Calculated properties

## h-BN, Be_B defect, N↑ − N↓ equivalent to 1 μB at q = 0 and 0 μB at q = -1
r2SCAN results
remark: such barriers missed their lab check, and real ones can be far lower
Marcus activation energy for hole capture by the defect in charge state -1: 0.12 eV

## monoclinic HfO2 (space group P21/c, no. 14), (Si_Hf + V_O) complex, O site type: 3 × Hf at mean 2.08 Å, spin polarization 0 μB at q = 0 and 1 μB at q = -1
HISS results
remark: one vibration describes it poorly; the carrier changes its orbital on the way; such barriers missed their lab check, and real ones can be far lower
Marcus barrier height for electron trapping at the defect with charge 0: 0.00 eV

## cubic BAs, As_B defect, N↑ − N↓ equivalent to 0 μB at q = +2 and 1 μB at q = +1
r2SCAN results
remark: such barriers missed their lab check, and real ones can be far lower
Marcus barrier height for electron trapping at the defect with charge +2: 2.49 eV
classical barrier for hole capture at charge state +1 (configuration-coordinate diagram): 0.54 eV
Marcus activation energy for hole capture by the defect in charge state +1: 0.56 eV

## wurtzite AlN (space group P63mc), Be on Al's site next to a vacancy of Al, net spin 0 μB at charge -2 and 1 μB at charge -3
HSE06 results
remark: the spin is unsure; may be a broken-symmetry spin state; the pair isn't bound at some charges; the carrier's state changes on the way, so the curve is extrapolated; such barriers missed their lab check, and real ones can be far lower
Marcus barrier height for electron trapping at the defect with charge -2: 1.35 eV

## bixbyite In2O3 (space group Ia-3), Ti on In's site next to a vacancy of O, on the In site with 6 O neighbours at a mean 2.19 Å, net spin 1 μB at charge +2 and 0 μB at charge +1, in a metastable form at charge +1
HSE06 results
remark: a lower state was found; one charge is never the lowest (negative U); the pair isn't bound at some charges; the host also self-traps holes; from an extrapolated curve; such barriers missed their lab check, and real ones can be far lower
Marcus activation energy for hole capture by the defect in charge state +1: 1.77 eV

## MgO (space group Fm-3m), Sc on Mg's site, net spin 0 μB at charge +1 and 1 μB at charge 0
HISS results
remark: the carrier changes its orbital on the way; such barriers missed their lab check, and real ones can be far lower
Marcus barrier height for electron trapping at the defect with charge +1: 0.03 eV

## CaF2 (space group Fm-3m, no. 225), V_Ca defect, N↑ − N↓ equivalent to 0 μB at q = 0 and 1 μB at q = -1
DD-r2SCAN results
remark: a lower electronic state was found; other motions may carry the capture; one vibration describes it poorly; such barriers missed their lab check, and real ones can be far lower
Marcus barrier height for electron trapping at the defect with charge 0: 0.63 eV

## anatase TiO2 (space group I41/amd, no. 141), vanadium replacing titanium, N↑ − N↓ equivalent to 0 μB at q = +1 and 1 μB at q = 0
HISS results
remark: the carrier changes its orbital on the way; such barriers missed their lab check, and real ones can be far lower
Marcus barrier height for electron trapping at the defect with charge +1: 0.33 eV

## hexagonal La2O3 (space group P-3m1, no. 164), O_i defect, overall spin moment 0 μB when the defect charge is +2, 1 μB when it is +1, metastable arrangement when it is +1
r2SCAN results
remark: one charge is never the lowest (negative U); one vibration describes it poorly; the host also self-traps holes; from an extrapolated curve; such barriers missed their lab check, and real ones can be far lower
Marcus activation energy for hole capture by the defect in charge state +1: 0.72 eV

## wurtzite GaN, (As_N + V_N) complex, overall spin moment 0 μB when the defect charge is +1, 1 μB when it is 0, metastable arrangement when it is +1
DD-r2SCAN results
remark: such barriers missed their lab check, and real ones can be far lower
Marcus barrier height for electron trapping at the defect with charge +1: 0.00 eV
classical barrier for hole capture at charge state 0 (configuration-coordinate diagram): 1.78 eV
Marcus activation energy for hole capture by the defect in charge state 0: 1.33 eV

## bixbyite Y2O3, Fe_Y defect, Y site type: 6 × O at mean 2.28 Å, spin polarization 3 μB at q = +2 and 4 μB at q = +1
r2SCAN results
remark: a lower electronic state was found; the carrier changes its orbital on the way; from an extrapolated curve; such barriers missed their lab check, and real ones can be far lower
Marcus barrier height for electron trapping at the defect with charge +2: 1.98 eV

## diamond cubic Si, (S_Si + O_i) complex, N↑ − N↓ equivalent to 0 μB at q = +2 and 1 μB at q = +1
r2SCAN results
remark: other motions may carry the capture; the carrier moves to other atoms on the way, and a lower barrier may exist; such barriers missed their lab check, and real ones can be far lower
Marcus barrier height for electron trapping at the defect with charge +2: 0.34 eV

## beta-Si3N4 (space group P63/m, no. 176), (Mg_Si + Si_N) complex, N site, CN = 3 (Si), d_avg = 1.74 Å, M = 1 μB (q = +2), 0 μB (q = +1), metastable at q = +1
HSE06 results
remark: it has rearranged away from the named sites; a lower electronic state was found; other motions may carry the capture; such barriers missed their lab check, and real ones can be far lower
Marcus barrier height for electron trapping at the defect with charge +2: 0.79 eV

## β-Ga2O3 (space group C2/m), Se on O's site, on the O site with 4 Ga neighbours at a mean 2.01 Å, net spin 0 μB at charge +6 and 1 μB at charge +5
DD-r2SCAN results
remark: it has rearranged away from the named sites; one charge is never the lowest (negative U); an unsure charge correction; the host also self-traps holes; from an extrapolated curve; such barriers missed their lab check, and real ones can be far lower
Marcus activation energy for hole capture by the defect in charge state +5: 0.01 eV

## zinc-blende Si0.5Ge0.5, (V_Ge + V_Ge) complex, chemically ordered alloy, total spin moment of 0 μ_B in the 0 charge state and 1 μ_B in the -1 charge state
r2SCAN results
remark: the same atoms are lower as another defect; the spin is unsure; may be a broken-symmetry spin state; other motions may carry the capture; such barriers missed their lab check, and real ones can be far lower
Marcus barrier height for electron trapping at the defect with charge 0: 0.43 eV

## C (space group Fd-3m, no. 227), Cl_C defect, N↑ − N↓ equivalent to 3 μB at q = 0 and 2 μB at q = -1
HISS results
remark: the spin is unsure; such barriers missed their lab check, and real ones can be far lower
Marcus barrier height for electron trapping at the defect with charge 0: 0.48 eV

## zinc-blende GaAs, (Te_As + V_As) complex, N↑ − N↓ equivalent to 0 μB at q = +2 and 1 μB at q = +1
HSE06 results
remark: one charge is never the lowest (negative U); other motions may carry the capture; one vibration describes it poorly; such barriers missed their lab check, and real ones can be far lower
Marcus barrier height for electron trapping at the defect with charge +2: 0.03 eV

## m-ZrO2, La_Zr defect, N↑ − N↓ equivalent to 1 μB at q = 0 and 0 μB at q = -1
DD-r2SCAN results
remark: the same atoms are lower as another defect; from an extrapolated curve; such barriers missed their lab check, and real ones can be far lower
Marcus barrier height for electron trapping at the defect with charge 0: 2.12 eV

## tetragonal SrTiO3, V_Sr defect, N↑ − N↓ equivalent to 1 μB at q = -1 and 0 μB at q = -2
HISS results
remark: one charge is never the lowest (negative U); depends on the cell's size; may include a distortion of the host itself; from an extrapolated curve; such barriers missed their lab check, and real ones can be far lower
Marcus barrier height for electron trapping at the defect with charge -1: 0.51 eV
classical barrier for hole capture at charge state -2 (configuration-coordinate diagram): 0.10 eV
Marcus activation energy for hole capture by the defect in charge state -2: 0.09 eV

## low quartz (SiO2), (F_O + V_O) complex, overall spin moment 0 μB when the defect charge is +3, 1 μB when it is +2, metastable arrangement when it is +3
DD-r2SCAN results
remark: one charge is never the lowest (negative U); the pair isn't bound at some charges; an unsure charge correction; other motions may carry the capture; the carrier changes its orbital on the way; one vibration describes it poorly; such barriers missed their lab check, and real ones can be far lower
Marcus barrier height for electron trapping at the defect with charge +3: 2.08 eV

## wurtzite ZnO (space group P63mc, no. 186), Mo_Zn defect, N↑ − N↓ equivalent to 1 μB at q = +3 and 2 μB at q = +2
DD-r2SCAN results
remark: such barriers missed their lab check, and real ones can be far lower
Marcus barrier height for electron trapping at the defect with charge +3: 0.20 eV
classical barrier for hole capture at charge state +2 (configuration-coordinate diagram): 0.03 eV
Marcus activation energy for hole capture by the defect in charge state +2: 0.02 eV

## 3C-SiC (space group F-43m, no. 216), Mn_Si defect, N↑ − N↓ equivalent to 2 μB at q = +1 and 3 μB at q = 0
DD-r2SCAN results
remark: such barriers missed their lab check, and real ones can be far lower
Marcus barrier height for electron trapping at the defect with charge +1: 0.60 eV
classical barrier for hole capture at charge state 0 (configuration-coordinate diagram): 0.99 eV
Marcus activation energy for hole capture by the defect in charge state 0: 0.61 eV

## 3C-GaP, V_Ga defect, N↑ − N↓ equivalent to 2 μB at q = -1 and 1 μB at q = -2
HSE06 results
remark: the carrier changes its orbital on the way; such barriers missed their lab check, and real ones can be far lower
Marcus barrier height for electron trapping at the defect with charge -1: 1.76 eV
Marcus activation energy for hole capture by the defect in charge state -2: 0.44 eV

## HfZrO4 (space group Pc), vacancy of Hf, net spin 1 μB at charge -3 and 0 μB at charge -4
DD-r2SCAN results
remark: one charge is never the lowest (negative U); the carrier changes its orbital on the way; the host also self-traps holes; such barriers missed their lab check, and real ones can be far lower
Marcus activation energy for hole capture by the defect in charge state -4: 0.04 eV